Simulation summary

Pd$_5$Pt$_4$Ga$_4$ [I4/m, no. 87] / r²SCAN (remark: metallic, and in good metals electrons carry most of the heat) / K/G: 3.87 / longitudinal wave speed c$_L$: 4.14 km s⁻¹ / transverse speed of sound: 1.81 km s⁻¹ / average sound speed v$_{avg}$: 2.05 km s⁻¹ / T$_{Debye}$: 248 K / minimum lattice thermal conductivity κ$_{min}$: 0.72 W/(m K)